A neutral C vacancy (next to 6 Mo) in WMo2C3 (P-6m2) (24-atom cell) was studied in DFT-PBEsol, where its mean radial displacement of the defect's first coordination shell (positive outward) equals 0.014 angstrom and its greatest distance moved by any host atom equals 0.024 angstrom.
A sheet of Mo3SeS5 was studied in DFT-PBE (remark: doubtful: the cell and its end members may not have kept one structure), where its mixing energy relative to isostructural MoSe2 and MoS2 sheets equals -0.032 meV per atom.
a (11-20)-oriented Si3C2Sn surface (P3m1) (3.5 Å film) was studied in rev-vdW-DF2, where its computed band-gap energy equals 0.0 eV.
Within PBE+D3(BJ), a sheet of beta-GaSe (P63/mmc) (4 layers) is found to have a cleaving energy of 0.3 J m⁻².